amorphous Si3N4 with 4.3 NH2 and 4.3 NH per nm², Br atom (bonded to Hf; one of 4 alike) of intact adsorbed HfBr4, coverage 0.86 per nm² | r²SCAN+rVV10 (remark: one small patch, and a learned potential made the glass; the surface is metastable, as it has a lower form; at best metastable, as a reacted form is lower) | Br–Hf bond length: 2.61 angstrom | height h above the top non-H atom of the adsorbate-free slab: 0.8 angstrom
Si0.5Ge0.5(100)-(2×1), with one H on each dimer atom, Br atom (bonded to Hf; one of 4 alike) of intact adsorbed HfBr4, coverage 0.82 per nm² | r²SCAN+rVV10 (remark: one random arrangement of the alloy) | Br–Hf bond length: 2.47 angstrom | height h above the top non-H atom of the adsorbate-free slab: 3.7 angstrom